First-principles data

amorphous InGaZnO4 (a-InGaZnO4), Zn atom (neighbours O at 1.97, 2.00, 2.05 and 2.11 Å; nearest metal In at 2.98 Å; 1.86 Å from the defect) at an O vacancy (charge +2; the missing O was bonded to 1 In, 1 Ga and 2 Zn; nearest metals Zn at 1.9 Å, Ga at 2.4 Å, Zn at 2.5 Å, In at 2.6 Å and Ga at 3.4 Å) by r²SCAN ΔSCF (remark: not checked against measurements; a learned potential made the glass; includes a lasting rearrangement of the glass; without the cell's charged background, about 0.2 eV higher per unit of positive charge) -> core-level Zn 2p binding-energy shift (relative to its element's mean in the defect-free film) 0.51 eV
amorphous HfO2 on amorphous In3GaZn2O8, Zn atom (bonded to 4 O at 2.04 to 2.13 Å; 1.9 Å from the defect's centre; 1.6 Å into the amorphous In3GaZn2O8 from the interface) at an O vacancy (charge 0; 1.6 Å into the amorphous In3GaZn2O8 from the interface) in a stack by HSE06 ΔSCF (remark: atoms' shifts narrowly missed their lab check; one small model of the interface) -> core-level Zn 2p binding-energy shift (relative to the same atom without the defect) -0.18 eV